Formula; Theory; Remark; Result
tetragonal CaCrO4(101) on orthorhombic LaYO3(100), coincidence cell 2; r2SCAN+rVV10; -; "work of separation 0.966 J/m²; shortest distance across 2.16 Å; interface dipole -1.54 eV"
orthorhombic SrSi6N8(010) on TiO2(101) (P42/mnm), coincidence cell 3; r2SCAN+rVV10; -; "work of separation 2.19 J/m²; shortest distance across 1.72 Å; interface dipole 0.667 eV"
orthorhombic FeAs2(010) on tetragonal CuInSe2(103); r2SCAN+rVV10; -; "work of separation 0.892 J/m²; shortest distance across 2.57 Å; interface dipole -0.229 eV"
monoclinic NbAs2(10-1) on hexagonal WC(11-20); r2SCAN+rVV10; -; "work of separation 2.14 J/m²; shortest distance across 1.96 Å; contact potential 0.214 eV"
cubic ZnS(111)B on rhombohedral SrUO4(01-12), coincidence cell 3; r2SCAN+rVV10; -; "work of separation 0.978 J/m²; shortest distance across 1.85 Å; interface dipole 0.349 eV"
cubic Ag(111) on hexagonal CuAlO2(10-10), coincidence cell 3; r2SCAN+rVV10; this method failed a lab check: work of separation; work of separation 0.818 J/m²
tetragonal TiGa3(101) on orthorhombic Cu2SnTe3(121); r2SCAN+rVV10; -; "work of separation 1.77 J/m²; shortest distance across 2.54 Å; contact potential -0.440 eV"
tetragonal In(110) on cubic Mo(110), coincidence cell 2; r2SCAN+rVV10; -; "work of separation 2.68 J/m²; shortest distance across 2.81 Å; contact potential -0.676 eV"
cubic Ag(100) on monoclinic MgGeO3(110); r2SCAN+rVV10; this method failed a lab check: work of separation; work of separation 0.654 J/m²
cubic ZrN(100) on cubic ScPt(110); r2SCAN+rVV10; -; "work of separation 2.41 J/m²; shortest distance across 2.46 Å; contact potential -1.52 eV"
RuAl(110) in contact with ZrN(001); r2SCAN+rVV10; -; "work of separation 2.96 J/m²; work of adhesion (at most twice the metal's surface energy) 2.96 J/m²; contact angle 84.4 degrees; spacing 2.41 Å"
monoclinic MgV2O6(201) on hexagonal K3Sb(0001); r2SCAN+rVV10; -; "work of separation 0.917 J/m²; shortest distance across 2.62 Å; interface dipole 4.08 eV"